First-principles data

* V_As near the Al<sub>2</sub>O<sub>3</sub>/As-terminated In<sub>0.5</sub>Ga<sub>0.5</sub>As(001) interface, 6.8 Å into the In0.5Ga0.5As from interface 1, the upper As-terminated (001) face of In0.5Ga0.5As against Al2O3, at a site bonded to 2 Ga + 2 In, Fermi level at the VBM of In0.5Ga0.5As, against grey As: r2SCAN meta-GGA (remark: one site in one model; the defect moves or rebonds away from this site; not converged with the cell's size; not checked against measurements) formation energy (charge -3) 4.54 eV
* an As vacancy near the interface of pseudomorphic In0.5Ga0.5P on GaAs(001), 2.1 Å into the GaAs from interface 1, at a site bonded to 4 Ga, Fermi level at the VBM of GaAs, against grey As: r2SCAN meta-GGA (remark: one site in one model; not checked against measurements) formation energy (charge +3) 3.85 eV, formation energy (charge +2) 3.67 eV, formation energy (charge +1) 3.25 eV, formation energy (charge 0) 3.75 eV, formation energy (charge -1) 4.24 eV
* single germanium vacancy near the boundary between SiO<sub>2</sub> and (110) Si<sub>0.75</sub>Ge<sub>0.25</sub> pseudomorphically strained to silicon, interface 1, 4.8 Å on the Si<sub>0.75</sub>Ge<sub>0.25</sub> side, 1 Ge + 3 Si coordination at the site, E<sub>F</sub> = E<sub>V</sub> of Si<sub>0.75</sub>Ge<sub>0.25</sub>, vs. Ge: r2SCAN meta-GGA (remark: one site in one model; the defect moves or rebonds away from this site; its rebonding leaves an atom further out short of a bond; not converged with the cell's size; not checked against measurements) formation energy (charge -3) 4.82 eV, formation energy (charge -4) 5.77 eV
* O_i point defect near the interface of a-HfO<sub>2</sub> on a-In<sub>2</sub>O<sub>3</sub>, 1.7 Å into the amorphous HfO2 from interface 2, bonded to 2 In + 1 O at charge +2, bonded to 2 Hf + 1 In at charge -2, Fermi level at the VBM of amorphous In2O3, against O2 molecules: HISS (remark: one site in one model; includes a wider rearrangement of the stack; the defect moves or rebonds away from this site; not converged with the cell's size; not checked against measurements) formation energy (charge -2) 4.98 eV